Simulation summary

Calculations on tetragonal Cu₄La₃P₄O₂ (I4/mmm, #139) with r2SCAN meta-GGA (remark: doubtful) yield a density of states within about 0.4 eV of the Fermi level of 0.240 states/eV per atom.
With DFT (PBEsol), we obtain for tetragonal Cr₂W₃MoNb₂N₄ (I4mm, #107) a volume of 11.7 Å³/atom.
Calculations on monoclinic Al₄GaIn₃Sb₃As₅ (Pm, #6) with DFT (PBEsol) (remark: doubtful: the gap is so narrow that the bands may be inverted) yield a mean electron mass of 0.03 m_e.
With r2SCAN meta-GGA, we obtain for a (100)-oriented surface of tetragonal InLaO (P4/nmm, #129) (8.1-Å-thick slab) a surface energy of 0.69 J/m2.
With HISS, we obtain for V_Ga⁰ (site 1 of 3) in monoclinic Al₅Ga₃N₇As (Cm, #8) (32-atom supercell) a density of states within about 0.4 eV of the Fermi level of 0.044 states/eV per atom.
Calculations on a (10-10)-oriented surface of hexagonal Pt₅Co (P-62m, #189) (12.3-Å-thick slab) with r2SCAN meta-GGA yield a work function of 5.21 eV.
With r2SCAN+D3(BJ)-ATM, we obtain for Ag2Cu2In (R-3m) (remark: doubtful: it includes the strain energy of another functional's geometry) an energy of formation of 0.19 eV/atom.
Calculations on SbBrCl3 (P1) with HSE06+D3(BJ) yield a calculated gap between filled and empty levels of 2.344 eV.